Calculated properties

Within SevenNet-l3i5 (machine-learned potential), LiNbO3 [R-3c] (on the lattice of LiUO3) is found to have a single-crystal elastic constant C44 of 93.39 GPa, a Poisson's ratio νH in the Hill approximation of 0.080, a speed of sound (longitudinal, polycrystalline) of 6.487 km s⁻¹, an aggregate shear-wave velocity VS of 4.383 km s⁻¹ and a θD^el of 603.1 K. Measurements on unstrained LiNbO3 (R3c) find a Poisson's ratio of 0.25, a longitudinal speed of sound of 6570 m/s, a transverse speed of sound of 3600 m/s (single crystal, quasi-shear wave, about 5 deg from Z axis in Y-Z plane) and a Debye temperature of 571 K (single crystal, from elastic constants, niobium-rich crystal, from measured elastic constants). Within MACE-MPA-0 (machine-learned potential), RuCu3Al4 [P4/mmm] is found to have a single-crystal elastic constant C44 of 78.49 GPa, a Poisson's ratio νH in the Hill approximation of 0.310, a speed of sound (longitudinal, polycrystalline) of 5.965 km s⁻¹, an aggregate shear-wave velocity VS of 3.128 km s⁻¹ and a θD^el of 439.7 K. FeNbO3 [R-3c] was studied in PET-OMat-S (machine-learned potential), where its single-crystal elastic constant C44 equals 53.37 GPa, its Poisson's ratio νH in the Hill approximation equals 0.382, its speed of sound (longitudinal, polycrystalline) equals 6.670 km s⁻¹, its aggregate shear-wave velocity VS equals 2.920 km s⁻¹ and its θD^el equals 429.3 K. InPt5Pd2 [I4/mmm] was studied in MACE-MPA-0 (machine-learned potential), where its single-crystal elastic constant C44 equals 78.81 GPa, its Poisson's ratio νH in the Hill approximation equals 0.366, its speed of sound (longitudinal, polycrystalline) equals 3.979 km s⁻¹, its aggregate shear-wave velocity VS equals 1.827 km s⁻¹ and its θD^el equals 243.2 K. Within PET-OMat-S (machine-learned potential), Fe5GaGe2 [I4/mmm] is found to have a single-crystal elastic constant C44 of 101.0 GPa, a Poisson's ratio νH in the Hill approximation of 0.297, a speed of sound (longitudinal, polycrystalline) of 5.467 km s⁻¹, an aggregate shear-wave velocity VS of 2.936 km s⁻¹ and a θD^el of 430.4 K. SrTlO6Br [P312] was studied in MACE-MPA-0 (machine-learned potential), where its single-crystal elastic constant C44 equals 25.81 GPa, its Poisson's ratio νH in the Hill approximation equals 0.325, its speed of sound (longitudinal, polycrystalline) equals 4.516 km s⁻¹, its aggregate shear-wave velocity VS equals 2.298 km s⁻¹ and its θD^el equals 306.7 K. Within PET-OMAD-S (machine-learned potential), SnGe12Si [R3m] is found to have a single-crystal elastic constant C44 of 31.01 GPa, a Poisson's ratio νH in the Hill approximation of 0.256, a hardness (Vickers, empirical estimate) of 5.414 GPa, a speed of sound (longitudinal, polycrystalline) of 4.593 km s⁻¹, an aggregate shear-wave velocity VS of 2.632 km s⁻¹ and a θD^el of 304.6 K. Within PET-OMat-S (machine-learned potential), InGa5B2Sb8 [R3m] is found to have a single-crystal elastic constant C44 of 24.68 GPa, a Poisson's ratio νH in the Hill approximation of 0.271, a hardness (Vickers, empirical estimate) of 4.064 GPa, a speed of sound (longitudinal, polycrystalline) of 3.961 km s⁻¹, an aggregate shear-wave velocity VS of 2.220 km s⁻¹ and a θD^el of 243.1 K. Within SevenNet-l3i5 (machine-learned potential), Mg6SnAl [P4/mmm] is found to have a single-crystal elastic constant C44 of 5.63 GPa, a Poisson's ratio νH in the Hill approximation of 0.412, a speed of sound (longitudinal, polycrystalline) of 4.359 km s⁻¹, an aggregate shear-wave velocity VS of 1.683 km s⁻¹ and a θD^el of 203.1 K. Mn4NiIr3 [I4/mmm] was studied in DFT (PBEsol), where its single-crystal elastic constant C44 equals 142.1 GPa, its Poisson's ratio νH in the Hill approximation equals 0.348, its speed of sound (longitudinal, polycrystalline) equals 4.772 km s⁻¹, its aggregate shear-wave velocity VS equals 2.305 km s⁻¹ and its θD^el equals 327.1 K. Within PET-OMat-S (machine-learned potential), MgSc4InC2 [P-6m2] is found to have a single-crystal elastic constant C44 of 17.63 GPa, a Poisson's ratio νH in the Hill approximation of 0.277, a speed of sound (longitudinal, polycrystalline) of 5.415 km s⁻¹, an aggregate shear-wave velocity VS of 3.007 km s⁻¹ and a θD^el of 372.6 K. Within MACE-MPA-0 (machine-learned potential), NbOF2 [P4/mmm] is found to have a single-crystal elastic constant C44 of 25.13 GPa, a Poisson's ratio νH in the Hill approximation of 0.307, a speed of sound (longitudinal, polycrystalline) of 7.155 km s⁻¹, an aggregate shear-wave velocity VS of 3.775 km s⁻¹ and a θD^el of 486.0 K. Within DFT (PBEsol), TiCu2Ga [Fm-3m] is found to have a single-crystal elastic constant C44 of 101.6 GPa and a Poisson's ratio νH in the Hill approximation of 0.351. SrPdNiBiSb [P4/nmm] was studied in PET-OMat-S (machine-learned potential), where its single-crystal elastic constant C44 equals 10.31 GPa, its Poisson's ratio νH in the Hill approximation equals 0.379, its speed of sound (longitudinal, polycrystalline) equals 3.317 km s⁻¹, its aggregate shear-wave velocity VS equals 1.462 km s⁻¹ and its θD^el equals 172.1 K. Fe3Ir2Ni5 [P3m1] was studied in MACE-MPA-0 (machine-learned potential), where its single-crystal elastic constant C44 equals 60.78 GPa, its Poisson's ratio νH in the Hill approximation equals 0.333, its speed of sound (longitudinal, polycrystalline) equals 5.126 km s⁻¹, its aggregate shear-wave velocity VS equals 2.564 km s⁻¹ and its θD^el equals 371.1 K. Within Stillinger-Weber (force field), Hg3ZnSTe3 [R3m] is found to have a single-crystal elastic constant C44 of 15.08 GPa, a Poisson's ratio νH in the Hill approximation of 0.347, a speed of sound (longitudinal, polycrystalline) of 3.094 km s⁻¹, an aggregate shear-wave velocity VS of 1.499 km s⁻¹ and a θD^el of 161.5 K.